Calculated properties

* La2AuNBr2 (Ibam): DFT-r2SCAN formation enthalpy -1.8 eV per atom
* Pr3MgBi5 (P6_3/mcm): DFT-r2SCAN formation enthalpy -0.8 eV per atom
* Ce2ReIr3 (P6_3/mmc): DFT-PBE formation enthalpy -0.6 eV per atom
* U3ON2S3 (Pmmn): r²SCAN+rVV10 formation enthalpy -2.1 eV per atom
* ordered IrPSe0.5S0.5 (P2_1): DFT-r2SCAN formation enthalpy -0.8 eV per atom
* dolomite-type BaTi(BO3)2 (R-3): DFT-r2SCAN formation enthalpy -3.1 eV per atom
* Pt2Be (Cmcm): DFT-r2SCAN formation enthalpy -0.5 eV per atom
* K2PdAs2 (Cmcm): DFT-r2SCAN formation enthalpy -0.5 eV per atom
* CeIrPt2 (P4/mmm): DFT-r2SCAN formation enthalpy -0.8 eV per atom
* PdGa2S4 (C2/m): r²SCAN+rVV10 formation enthalpy -0.6 eV per atom
* Na2AgAuS2 (Ibam): DFT-PBEsol formation enthalpy -0.6 eV per atom
* K2(HF)4F2·H2O (C2): r²SCAN+rVV10 formation enthalpy -2.0 eV per atom
* SrBi3 (Pm-3m): DFT-r2SCAN formation enthalpy -0.5 eV per atom
* Tl2MnCl6 (Fm-3m): DFT-PBE formation enthalpy -1.0 eV per atom
* Tl2CdGeSe4 (I-42m): DFT-r2SCAN formation enthalpy -0.5 eV per atom
* CsThI2Cl3 (Imma): DFT-r2SCAN formation enthalpy -2.1 eV per atom
* Li2Cr2Si2O11 (P1): DFT-r2SCAN formation enthalpy -2.3 eV per atom
* Li5V3O8 (C2/c): r²SCAN+U formation enthalpy -2.5 eV per atom
* La2ReO6 (I4/mmm): DFT-PBE formation enthalpy -2.6 eV per atom
* ordered BeGe0.5Si0.5N2 (I-42m): r²SCANh formation enthalpy -1.1 eV per atom
* LiCuMnSe2 (I-4): DFT-r2SCAN formation enthalpy -0.8 eV per atom
* Zr3ON2S2 (R-3m): r²SCAN+rVV10 formation enthalpy -2.3 eV per atom
* LuPtAl (Pnma): DFT-PBE formation enthalpy -1.1 eV per atom
* CoPd3 (Pnma): DFT-r2SCAN formation enthalpy 0.0 eV per atom
* LiOH·H2O (Cm): r²SCAN+rVV10 formation enthalpy -1.3 eV per atom [experimental value: LiOH(H2O) (C2/m): formation enthalpy -188.77 kcal/mol (single crystal, 298 K)]
* PbMnO2 (Pnma): r²SCAN+U formation enthalpy -1.6 eV per atom
* La2MgCoO6 (C2): r²SCAN+U formation enthalpy -2.7 eV per atom
* La3Mn2Ta2O12 (P1): DFT-PBE formation enthalpy -2.8 eV per atom
* TlBiO2 (P4mm): rev-vdW-DF2 formation enthalpy -1.0 eV per atom
* BeAlB (P-3m1): DFT-r2SCAN formation enthalpy -0.1 eV per atom
* LiFeSe2 (Pc): DFT-r2SCAN formation enthalpy -0.7 eV per atom
* Nb2VO6 (P2_1/c): r²SCAN+U formation enthalpy -2.9 eV per atom